Q: What does PBE give for cubic antiperovskite Li3HS?
A: The mass density is 1.63 g/cm³, the energy above the lowest-energy combination of other phases is 54 meV atom⁻¹ and the cohesive energy per atom is 2.96 eV atom⁻¹.

Q: What does r²SCAN give for Na6MnTe4 (P63mc)?
A: The mass density is 3.47 g/cm³, the energy above the lowest-energy combination of other phases is 7 meV atom⁻¹ and the cohesive energy per atom is 2.75 eV atom⁻¹.

Q: What does PBE give for PdZn (P213)?
A: The mass density is 9.58 g/cm³, the cohesive energy per atom is 2.88 eV atom⁻¹ and the density of states at the Fermi energy is 0.44 per eV per atom.

Q: What does r²SCAN+rVV10 give for As2PoTe2 (C2/m)?
A: The mass density is 6.86 g/cm³, the energy above the lowest-energy combination of other phases is 31 meV atom⁻¹ and the cohesive energy per atom is 2.69 eV atom⁻¹.

Task: estimate the r²SCAN result for Zr5MnSn3 (P63/mcm).
Answer: mass density 7.43 g/cm³, energy above the lowest-energy combination of other phases 73 meV atom⁻¹, cohesive energy per atom 5.10 eV atom⁻¹ and density of states at the Fermi energy 0.89 per eV per atom

Task: estimate the r²SCAN+rVV10 result for Ag3AuO2 (C2/m).
Answer: mass density 8.92 g/cm³, energy above the lowest-energy combination of other phases 53 meV atom⁻¹ and cohesive energy per atom 3.30 eV atom⁻¹

Q: What does r²SCAN+U give for Ba2Sr3Mn5O15 (P4/mmm)?
A: The mass density is 6.16 g/cm³ and the energy above the lowest-energy combination of other phases is 86 meV atom⁻¹.

Task: estimate the r²SCAN result for Fe5Co3 (Im-3m).
Answer: mass density 8.30 g/cm³, energy above the lowest-energy combination of other phases -1 meV atom⁻¹, cohesive energy per atom 4.87 eV atom⁻¹ and density of states at the Fermi energy 0.24 per eV per atom